At the RPBE level, a regular Si-O bond near the interface of amorphous HfO2 on amorphous SiO2 (1.3 Å into the amorphous SiO2 from interface 1, total charge 0, reaction: among the atoms of Si-O + NH3, a step that breaks Hf-O, Hf-O, Si-O, Si-N and N-H and forms Si-N and O-H) (remark: one path at one site in one model; a more direct path may be much lower; may include a change elsewhere in the stack; not checked against measurements) shows an energy of the transition state relative to the neutral site alone and NH3 in the gas of 2.44 eV.
At the r²SCAN level, an ordinary near-interfacial Si-Si bond in atomistic model 3 of SiO2 on a Si(001) substrate (1.6 Å into the Si from interface 1, total charge 0, reaction: Si-Si + NH3 → Si-NH2 + H-Si) (remark: one path at one site in one model; more than one step, with one saddle converged; not checked against measurements) shows an energy of the transition state relative to the neutral site alone and NH3 in the gas of 2.72 eV.